Simulation summary

Formula  Symmetry  Case  Functional  Remark  Result
CaPtGa  Pnma  r2SCAN structure, axes b < a < c  r2SCAN with spin–orbit coupling + Boltzmann transport with a constant mean free path  the same calculation in r2SCAN missed its lab check; the mean Hall coefficient's sign depends on the scattering that is assumed; so anisotropic that a polycrystal's value can lie far from the mean  1/(e·abs(mean RH)) at 295 K 4.52 ×10²² cm⁻³; carrier Hall mobility normalised to a mean free path of 1 nm at 295 K 0.785 cm² V⁻¹ s⁻¹
α-NbPd3  -  r2SCAN-relaxed structure  LAK + Boltzmann transport with a constant mean free path  the same calculation in r2SCAN missed its lab check  1/(e·abs(mean RH)) at 295 K 11.4 ×10²² cm⁻³; carrier Hall mobility normalised to a mean free path of 1 nm at 295 K 0.410 cm² V⁻¹ s⁻¹
YIrSn  #62  after r2SCAN structural relaxation, unit cell with b < a < c  r2SCAN with spin–orbit coupling + Boltzmann transport with a constant mean free path  the same calculation in r2SCAN missed its lab check; so anisotropic that a polycrystal's value can lie far from the mean  1/(e·abs(mean RH)) at 295 K 4.80 ×10²² cm⁻³; carrier Hall mobility normalised to a mean free path of 1 nm at 295 K 0.675 cm² V⁻¹ s⁻¹
LaNi2AsN  #63  at the r2SCAN equilibrium geometry, lattice constants ordered a < c < b  PBEsol + Boltzmann transport with a constant mean free path  the same calculation in r2SCAN missed its lab check  1/(e·abs(mean RH)) at 295 K 7.09 ×10²² cm⁻³; carrier Hall mobility normalised to a mean free path of 1 nm at 295 K 0.596 cm² V⁻¹ s⁻¹
SrPtAs  #194  r2SCAN-relaxed structure  LAK + Boltzmann transport with a constant mean free path  the same calculation in r2SCAN missed its lab check; so anisotropic that a polycrystal's value can lie far from the mean  1/(e·abs(mean RH)) at 295 K 1.15 ×10²² cm⁻³; carrier Hall mobility normalised to a mean free path of 1 nm at 295 K 3.55 cm² V⁻¹ s⁻¹
C49 TiSi2  Cmcm  r2SCAN structure, axes a < c < b  PBEsol + Boltzmann transport with a constant mean free path  the same calculation in r2SCAN missed its lab check; so anisotropic that a polycrystal's value can lie far from the mean  1/(e·abs(mean RH)) at 295 K 1.94 ×10²² cm⁻³; carrier Hall mobility normalised to a mean free path of 1 nm at 295 K 1.43 cm² V⁻¹ s⁻¹
SrCd2Ga2  I4/mmm  r2SCAN structure  r2SCAN + Boltzmann transport with a constant mean free path  this method missed its lab check  1/(e·abs(mean RH)) at 295 K 3.40 ×10²² cm⁻³; carrier Hall mobility normalised to a mean free path of 1 nm at 295 K 1.24 cm² V⁻¹ s⁻¹
Sr3Sn5  #63  after r2SCAN structural relaxation, unit cell with b < a < c  r2SCAN with spin–orbit coupling + Boltzmann transport with a constant mean free path  the same calculation in r2SCAN missed its lab check  1/(e·abs(mean RH)) at 295 K 2.54 ×10²² cm⁻³; carrier Hall mobility normalised to a mean free path of 1 nm at 295 K 0.724 cm² V⁻¹ s⁻¹
KRh2P2  #139  r2SCAN-relaxed structure  r2SCAN with spin–orbit coupling + Boltzmann transport with a constant mean free path  the same calculation in r2SCAN missed its lab check; so anisotropic that a polycrystal's value can lie far from the mean; numerically unsure, as it hardly conducts in one direction  1/(e·abs(mean RH)) at 295 K 1.24 ×10²² cm⁻³
Zr5Sn3  #193  r2SCAN-relaxed structure  LAK + Boltzmann transport with a constant mean free path  the same calculation in r2SCAN missed its lab check  1/(e·abs(mean RH)) at 295 K 2.32 ×10²² cm⁻³; carrier Hall mobility normalised to a mean free path of 1 nm at 295 K 0.900 cm² V⁻¹ s⁻¹
rhombohedral trinickel carbide  -  r2SCAN-relaxed structure  r2SCAN + Boltzmann transport with a constant mean free path  this method missed its lab check; the bands' parts of the mean Hall coefficient nearly cancel, so unequal scattering could change even its sign  1/(e·abs(mean RH)) at 295 K 19.5 ×10²² cm⁻³; carrier Hall mobility normalised to a mean free path of 1 nm at 295 K 0.300 cm² V⁻¹ s⁻¹
Zr3Al3C5  #194  r2SCAN-relaxed structure  HSE06 + Boltzmann transport with a constant mean free path  the same calculation in r2SCAN missed its lab check; so anisotropic that a polycrystal's value can lie far from the mean; numerically unsure, as it hardly conducts in one direction  1/(e·abs(mean RH)) at 295 K 1.20 ×10²² cm⁻³
Y2Ni12P7  #174  r2SCAN-relaxed structure  PBEsol + Boltzmann transport with a constant mean free path  the same calculation in r2SCAN missed its lab check; so anisotropic that a polycrystal's value can lie far from the mean  1/(e·abs(mean RH)) at 295 K 1.24 ×10²² cm⁻³; carrier Hall mobility normalised to a mean free path of 1 nm at 295 K 1.75 cm² V⁻¹ s⁻¹
Cu  Fm-3m  r2SCAN structure  r2SCAN + Boltzmann transport with a constant mean free path  this method missed its lab check  1/(e·abs(mean RH)) at 295 K 17.5 ×10²² cm⁻³; carrier Hall mobility normalised to a mean free path of 1 nm at 295 K 0.544 cm² V⁻¹ s⁻¹
niobium(II) sulfide  #187  r2SCAN-relaxed structure  HSE06 + Boltzmann transport with a constant mean free path  the same calculation in r2SCAN missed its lab check  1/(e·abs(mean RH)) at 295 K 5.90 ×10²² cm⁻³; carrier Hall mobility normalised to a mean free path of 1 nm at 295 K 1.31 cm² V⁻¹ s⁻¹
CaAuIn  #62  after r2SCAN structural relaxation, unit cell with b < a < c  LAK + Boltzmann transport with a constant mean free path  the same calculation in r2SCAN missed its lab check  1/(e·abs(mean RH)) at 295 K 2.23 ×10²² cm⁻³; carrier Hall mobility normalised to a mean free path of 1 nm at 295 K 1.26 cm² V⁻¹ s⁻¹